ScGaAl2N4 in P3m1, P3m1 order with 20% unlike pairs; GGA-PBEsol; computed band gap 2.93 eV
orthorhombic ordered AlSeCl0.5Br0.5 in Pmm2, orthorhombic; PBE+D3(BJ); static permittivity 14.2
trigonal ordered Na0.5Li0.5CuTe in P-3m1, trigonal; DFT-LDA; mean electron mass 0.09 electron masses
monoclinic GeWO5 in Pm, monoclinic; GGA-PBEsol (remark: doubtful); hole mass (harmonic mean over directions) 2.595 m_e
In4AlP3As2 in R3m, -2.4% biaxial strain in the (0001) plane, other dimensions held; r²SCAN+rVV10; computed smallest direct gap 0.831 eV
SnGe in F-43m; GGA-PBE (remark: doubtful: it includes the strain energy of another functional's geometry); energy of formation 0.04 eV per atom
omeiite (OsAs2); WC; shear modulus (Hill average) 127.0 GPa; Young's modulus (Hill average) 309.3 GPa
Nb2Zr2TiN5 in R-3m, on the lattice of Hf2Zr2TiN5; GGA-PBE (remark: doubtful: the k-mesh, or the interpolation on it, may be too coarse); density of states within about 0.2 eV of the Fermi level 0.387 states/eV per atom
rhombohedral NiFe in R-3m, rhombohedral, [11-20] axis strained uniaxially by +2%; MEAM (force field); energy relative to the unstrained cell 2.672 meV/atom; uniaxial stress, positive in tension 3.570 GPa
Pd2Au in Immm; PET-MAD-S 1.6 (machine-learned potential) (remark: without LO-TO splitting); top optical phonon 170 cm⁻¹
HTT La2NiO4; GGA-PBEsol; net moment 0.11 μB per atom
orthorhombic Ag3AuCu2Sn2 in Amm2, orthorhombic, -2.25% biaxial (001) strain at constant perpendicular cell length; GGA-PBEsol; mean distance to the nearest neighbour 2.748 Å; shortest distance from Cu to its first shell of neighbours 2.674 Å; longest distance from Cu to its first shell of neighbours 3.112 Å
cubic AuCuIn in F-43m, cubic, with the lattice vectors of AuAgIn; r²SCAN; density of states within about 0.2 eV of the Fermi level 0.410 states/eV per atom
orthorhombic AlBNAs in Pmm2, orthorhombic; r²SCAN; density of states within about 0.2 eV of the Fermi level 0.193 states/eV per atom; mean Fermi velocity 8.619 10⁵ m/s
monoclinic GeSi2N4 in Pm, monoclinic, under biaxial strain of -1% in the (100) plane; GFN1-xTB (tight binding); volume 11.7 Å³ per atom
Mg4GeSiO8 in P3m1, -1.6% uniaxial strain along [0001]; GGA-PBEsol; hole mass (harmonic mean over directions) 3.323 m_e; energy relative to the unstrained cell 2.700 meV/atom; uniaxial stress, positive in tension -4.796 GPa
orthorhombic CsPbBr3 in Pnma, +1% uniaxial strain along [100]; HSEsol; computed band gap 3.67 eV
orthorhombic Ni2GaPO6 in Cmcm, orthorhombic; PBE+U; energy of formation -1.91 eV per atom
ordered InTe0.25Se0.625S0.125, two-dimensional structure, uniaxial strain εyy = +1.5%, y in-plane and ⊥ shortest lattice vector; GGA-PBEsol; mean electron mass 0.17 electron masses
Cd4Hg2S3Se3 in P3m1; Stillinger-Weber (force field); shear modulus (Hill average) 30.35 GPa; Young's modulus (Hill average) 77.46 GPa; elastic constant C11 100.8 GPa; elastic constant C12 38.21 GPa; elastic constant C13 34.06 GPa; elastic constant C33 104.3 GPa
cubic MnAuNiIn in F-43m, cubic; GGA-PBEsol; density of states within about 0.4 eV of the Fermi level 0.567 states/eV per atom; spin polarisation near the Fermi level -28.81 %; largest spin moment on one atom 3.693 μB
tetragonal PMnO3 in P4mm, tetragonal; GGA-PBE (remark: not the ground state; doubtful: it includes the strain energy of another functional's geometry); energy of formation -0.89 eV per atom
tetragonal AuSn2 in I4/mmm, tetragonal, under biaxial strain of -1.2% in the (001) plane; GGA-PBEsol (remark: doubtful: the k-mesh, or the interpolation on it, may be too coarse); density of states within about 0.2 eV of the Fermi level 0.338 states/eV per atom; mean Fermi velocity 9.849 10⁵ m/s
tetragonal Ag2Li3F5 in I4/mmm, tetragonal, external pressure of 6 GPa; GGA-PBEsol; change in volume -6.839 %
tetragonal ordered ZnS0.5Se0.5 in P-4m2, tetragonal; Stillinger-Weber (force field); volume 21.5 Å³ per atom
tetragonal MnFePd3Ni3 in P-4m2, tetragonal; GGA-PBEsol (remark: doubtful); spin polarisation near the Fermi level -41.87 %
tetragonal BFO, with the lattice vectors of BiRuO3; PW91; density of states within about 0.2 eV of the Fermi level 0.545 states/eV per atom; spin polarisation near the Fermi level -53.48 %; largest spin moment on one atom 3.241 μB [expt.: unstrained BiFeO3 (perovskite, R3c): ordered moment = 3.7 μB (for Fe, neutron diffraction)]
V3Pd12Ga in P-6m2; GGA-PBE; lattice constant a 5.523 Å; lattice constant c 8.980 Å
Zr2SSe3 in P3m1; PBE+D3(BJ); computed smallest direct gap 0.888 eV
orthorhombic Mg6SnP in Amm2, orthorhombic; GGA-PBEsol; energy of formation -0.11 eV per atom
rhombohedral Al6As in R-3m, rhombohedral; BLYP; density of states within about 0.4 eV of the Fermi level 0.418 states/eV per atom
cubic strontium titanium oxide, external pressure of 12 GPa; GGA-PBEsol; static permittivity 170.6 [expt.: SrTiO3 (cubic, Pm-3m) at ambient pressure: static permittivity = 300]